Calculated properties

compound	theory	result
Al on H-terminated 2-atomic-layer GaP on Si(110)	DFT-PBEsol	decimal logarithm of the density of states at the middle of the band gap 13.41 per eV and cm²; interface separation work (W_sep) 0.291 J m-2
Ir/GaP(110) interface with an interlayer of 2 atomic layers of Si	DFT-PBEsol	decimal logarithm of the density of states at the middle of the band gap 13.57 per eV and cm²; interface separation work (W_sep) 2.98 J m-2
Ti/GaP(110) interface with an interlayer of 1 atomic layers of Si	DFT-PBEsol	decimal logarithm of the density of states at the middle of the band gap 14.09 per eV and cm²; interface separation work (W_sep) 3.19 J m-2
iridium overlayer separated from the (110) surface of GaP by 2 planes of AlP	LDA	decimal logarithm of the density of states at the middle of the band gap 13.42 per eV and cm²; interface separation work (W_sep) 2.42 J m-2; pinning parameter S 0.11
Ag/GaP(110) interface with its 2-plane Si interlayer terminated by H on the Ag side	DFT-PBEsol	decimal logarithm of the density of states at the middle of the band gap 13.33 per eV and cm²; interface separation work (W_sep) 0.319 J m-2
lanthanum overlayer separated from the (110) surface of GaP by 1 planes of MgS	DFT-PBEsol	decimal logarithm of the density of states at the middle of the band gap 13.96 per eV and cm²; pinning parameter S 0.37